DFT results

Rh2Si3Bi (space group P2_1/m, no. 11) by DFT (r2SCAN) => mean atomic volume 17.5 Å³/atom
HfZrPd6 (space group R-3m, no. 166) by DFT (r2SCAN) => magnetization M 0.00 μB/atom
UMnIrSn (space group F-43m, no. 216) by DFT (r2SCAN) => magnetization M 0.47 μB/atom
(001)-oriented As2Te3 surface (space group Cmc2_1, no. 36) by r2SCAN+D4 => surface energy per unit area 0.13 J/m^2
LaVF7 (space group P2_1/c, no. 14) by r2SCAN+U+rVV10 => E_form -3.66 eV per atom
Rh(BF4)F2 (space group P-1, no. 2) by DFT (r2SCAN) => mean atomic volume 11.8 Å³/atom
Ti3Se4 (space group P6_3/m, no. 176) by DFT (r2SCAN) => incompressibility 56 GPa
Ca2PdZrO6 (space group P2_1, no. 4) by DFT (r2SCAN) => mean atomic volume 12.2 Å³/atom
MnCrF7 (space group C222_1, no. 20) by r2SCAN+U+rVV10 => mean atomic volume 11.3 Å³/atom
Ga3O4 (space group P21/c) by DFT (r2SCAN) => magnetization M 0.00 μB/atom
ScTa3N6 (space group F-43m) by DFT (r2SCAN) => magnetization M 0.00 μB/atom
Sr2Mn2OSe2F2 (space group I4/mmm) by DFT (r2SCAN) => magnetization M 0.00 μB/atom